{"formula": "OH-terminated m-HfO₂(-111) (terminal OH: 2.3 nm⁻², bridging OH: 2.3 nm⁻²)", "case": "O atom (bonded to O and 2 Hf of the surface) of adsorbed atomic O, coverage 0.76 × 10¹⁴ cm⁻²", "xc": "HSE06 ΔSCF on r²SCAN+rVV10 geometries", "remark": "not checked against measurements; less sure, as electrons probably drifted into a level that the hole pulls down", "ΔEB(O 1s) relative to O bound to 2 H in H₂O(g) [eV]": -2.32}
{"formula": "indium zinc oxide (amorphous, 1 In per 1 Zn)", "case": "O atom (neighbours Zn at 1.93 Å (which has 4 O), Zn at 1.97 Å (3 O), In at 2.21 Å (5 O), In at 2.49 Å (5 O); 2.77 Å from the defect) at an O vacancy holding one H (charge -1; as H on metal; the missing O was bonded to 2 In and 1 Zn; nearest metals In at 1.6 Å, In at 1.8 Å, Zn at 2.3 Å, In at 3.2 Å and In at 3.3 Å)", "xc": "r²SCAN ΔSCF", "remark": "not checked against measurements; a learned potential made the glass; the structure isn't a minimum in HSE06; it may ionize in a larger cell; metals trap two of the electrons, and in HSE06 such forms are almost never as stable as charge +1; without the cell's charged background, about 0.2 eV higher per unit of positive charge", "oxygen 1s core-level binding energy minus its mean value in the film without defects [eV]": 0.07}
{"formula": "amorphous phase of InGaZnO₄ (270 K/ps quench)", "case": "O atom (of a hydroxyl; neighbours Ga at 1.85 Å (which has 4 O), Zn at 1.99 Å (4 O); H at 0.975 Å; 0.98 Å from the defect) at an O vacancy holding two H (charge +2; as one H on metal and a hydroxyl; the missing O was bonded to 1 In, 1 Ga and 2 Zn; nearest metals Ga at 1.8 Å, In at 2.1 Å, Zn at 2.4 Å, Zn at 2.5 Å and In at 3.5 Å)", "xc": "r²SCAN ΔSCF", "remark": "a learned potential made the glass; without the cell's charged background, about 0.2 eV higher per unit of positive charge", "oxygen 1s core-level binding energy minus its mean value in the film without defects [eV]": 2.00}
{"formula": "α-cristobalite SiO2(101) with 4.9 single silanols per nm²", "case": "O atom (in Cl3H2MoO2; bonded to H and Mo; donating an H bond to O; one of 2 alike) of the adsorbed product of the step O-MoOCl3* + H2O → O-MoCl3(OH)2* (earlier: MoOCl4 binds at O-H and loses Cl as HCl), coverage 0.61 per nm²", "xc": "HSE06 ΔSCF on r²SCAN+rVV10 geometries", "remark": "not checked against measurements; the product may have lower forms", "O 1s binding energy shift relative to O bonded to Mo in gas-phase MoOCl₄ [eV]": -1.28}
{"formula": "am-In₂O₃", "case": "O atom (of a hydroxyl; neighbours In at 2.15 Å (which has 5 O), In at 2.22 Å (5 O), In at 2.44 Å (6 O); H at 0.967 Å; 0.97 Å from the defect) at interstitial H (charge -1; as a hydroxyl; nearest metals In at 2.5 Å, In at 2.5 Å, In at 2.6 Å, In at 2.8 Å and In at 2.8 Å)", "xc": "HSE06 ΔSCF on r²SCAN geometries", "remark": "a learned potential made the glass; it may ionize in a larger cell; metals trap two of the electrons, and in HSE06 such forms are almost never as stable as charge +1; includes a lasting rearrangement of the glass; without the cell's charged background, about 0.2 eV higher per unit of positive charge", "oxygen 1s core-level binding energy minus its mean value in the film without defects [eV]": 1.25}
{"formula": "amorphous HfO2 between TaN(001) electrodes with 4.8 more O per nm²", "case": "O atom (bonded to 2 Hf at 2.01 to 2.10 Å and 1 Ta at 2.38 Å; 1.8 Å from the defect's centre; 2.2 Å into the amorphous HfO2 from the electrode's outer plane) at an O vacancy (3.8 Å into the amorphous HfO2 from the electrode's outer plane) in a stack", "xc": "LAK ΔSCF on r²SCAN geometries", "remark": "atoms' shifts narrowly missed their lab check; one small model of the interface; the stack has a lower, rebuilt form", "defect-induced shift in the O 1s binding energy of the same atom [eV]": 0.87}
{"formula": "β-Ga₂O₃", "sg": "C2/m, no. 12", "case": "defect pair of substitutional Al on the Ga site and an O interstitial (Al_Ga–Oᵢ), charge 0, on the Ga site with 6 O at 1.94 to 2.07 Å and the O site with 3 Ga at 1.84 to 1.94 Å, atom: O with 1 O at 1.46 Å, 1 Al at 1.84 Å and 1 Ga at 1.87 Å, bonded to the defect's own O", "xc": "PBEsol ΔSCF on r²SCAN geometries", "remark": "such values missed their lab check", "oxygen 1s core-electron binding energy minus its value at the same site in the defect-free lattice [eV]": 1.79, "O 1s BE shift referenced to the mean over O sites in the pristine host [eV]": 1.57}
{"formula": "clean NiSi(010) (Pnma setting, b the shortest axis)", "case": "O atom (bonded to C, and to Si of the surface) of intact adsorbed EtCOOH, coverage 0.89 × 10¹⁴ cm⁻²", "xc": "RPBE ΔSCF on r²SCAN+rVV10 geometries", "remark": "not checked against measurements; the thin slab distorts; the surface is metastable, as it has a lower form; at best metastable, as a reacted form is lower; a bond of the surface opens", "core-level O 1s binding-energy shift (relative to O bonded to C in gaseous EtCOOH, after adding the adsorbate-free surface's work function) [eV]": -2.07}
{"formula": "alpha-Al2O3", "sg": "R-3c", "case": "C on Al's site next to a vacancy of O, charge +1, atom: O with 1 C at 1.34 Å and 2 Al at 1.96 to 2.24 Å, 1.3 Å from the defect", "xc": "r²SCAN ΔSCF", "remark": "such values missed their lab check", "O 1s core-electron binding energy shift (ΔCEBE) relative to the pristine lattice [eV]": 1.97, "O 1s initial-state CLS vs. defect-free bulk [eV]": 2.37, "ΔEB(O 1s) due to final-state effects (vs. the pristine host) [eV]": -0.40}
{"formula": "layer of (001)-oriented m-HfO₂ with an amorphous SiO₂ underlayer", "case": "O atom (bonded to 4 Hf at 2.09 to 2.44 Å; 2.7 Å from the defect's centre; 2.5 Å into the monoclinic HfO2 from the interface) at an O vacancy (charge -2; 1.8 Å into the monoclinic HfO2 from the interface) in a stack", "xc": "PBEsol ΔSCF on HSE06 geometries", "remark": "atoms' shifts narrowly missed their lab check; one small model of the interface", "defect-induced shift in the O 1s binding energy of the same atom [eV]": -0.26, "initial-state component of the O 1s CLS vs. the same atom in the defect-free cell [eV]": 0.05, "final-state relaxation contribution to the O 1s BE shift vs. the same atom with no defect [eV]": -0.31}
{"formula": "amorphous indium gallium zinc oxide with an atomic ratio of In:Ga:Zn = 1:1:2", "case": "O atom (of a hydroxyl; neighbours Zn at 1.94 Å (which has 4 O), Zn at 2.14 Å (5 O), Zn at 2.16 Å (4 O); H at 0.967 Å; 0.97 Å from the defect) at interstitial H (charge +1; as a hydroxyl; nearest metals Zn at 2.5 Å, Zn at 2.6 Å, Zn at 2.6 Å, Zn at 2.9 Å and Zn at 3.0 Å)", "xc": "LAK ΔSCF on r²SCAN geometries", "remark": "a learned potential made the glass; includes a lasting rearrangement of the glass; without the cell's charged background, about 0.2 eV higher per unit of positive charge", "oxygen 1s core-level binding energy minus its mean value in the film without defects [eV]": 2.18}
{"formula": "amorphous indium gallium zinc oxide with an atomic ratio of In:Ga:Zn = 5:1:6", "case": "O atom (neighbours In at 2.20 Å (which has 5 O), In at 2.21 Å (5 O), In at 2.30 Å (5 O), In at 2.37 Å (5 O); 2.26 Å from the defect) at an O vacancy holding one H (charge +1; as H on metal; the missing O was bonded to 4 In; nearest metals In at 1.9 Å, In at 2.3 Å, In at 2.3 Å, In at 2.4 Å and In at 3.8 Å)", "xc": "r²SCAN ΔSCF", "remark": "not checked against measurements; a learned potential made the glass; without the cell's charged background, about 0.2 eV higher per unit of positive charge", "oxygen 1s core-level binding energy minus its mean value in the film without defects [eV]": 0.21}
{"formula": "monoclinic O₂Zr", "sg": "P2₁/c, no. 14", "case": "defect pair of an O interstitial and an O interstitial (Oᵢ–Oᵢ), charge +2, atom: O with 2 O at 1.46 to 1.50 Å and 2 Zr at 2.31 to 2.55 Å, part of the defect", "xc": "r²SCAN ΔSCF", "remark": "such values missed their lab check", "O 1s BE shift referenced to the mean over O sites in the pristine host [eV]": 5.34, "initial-state component of the O 1s XPS chemical shift, referenced to the mean of all oxygen sites in the defect-free crystal [eV]": 5.81, "final-state relaxation contribution to the O 1s BE shift from the perfect-lattice O site average [eV]": -0.47}
{"formula": "amorphous ZrO₂ on an amorphous Al₂O₃ substrate", "case": "O atom (bonded to 3 Al at 1.77 to 1.80 Å; 4.7 Å from the defect's centre; 3.4 Å into the amorphous Al2O3 from the interface) at an O vacancy (charge 0; 5.2 Å into the amorphous Al2O3 from the interface) in a stack", "xc": "r²SCAN ΔSCF on HSE06 geometries", "remark": "atoms' shifts narrowly missed their lab check; one small model of the interface; includes this model's interface dipole", "O 1s binding energy shift relative to the average inside the defect-free amorphous ZrO₂ [eV]": 0.80}
{"formula": "adsorbate-free Si(100) with buckled Si-Si dimers in a p(2×2) arrangement", "case": "O atom (in C2F3O2; bonded to C, and to Si of the surface; one of 2 alike) of reacted CF3COOH (split into C2F3O2 (on Si) and H (on Si)), coverage 0.85 × 10¹⁴ cm⁻²", "xc": "PBEsol ΔSCF on r²SCAN+rVV10 geometries", "remark": "not checked against measurements; other products may be lower", "O 1s binding energy shift relative to O bonded to C in gas-phase CF₃COOH [eV]": -3.13}
{"formula": "amorphous indium gallium zinc oxide with an atomic ratio of In:Ga:Zn = 10:1:1", "case": "O atom (neighbours Zn at 1.92 Å (which has 4 O), In at 2.07 Å (6 O), In at 2.11 Å (6 O)), defect-free, melt-quenched sample 3", "xc": "LAK ΔSCF on r²SCAN geometries", "remark": "not checked against measurements; a learned potential made the glass", "oxygen 1s core-level binding energy minus its mean value in the film without defects [eV]": -0.56}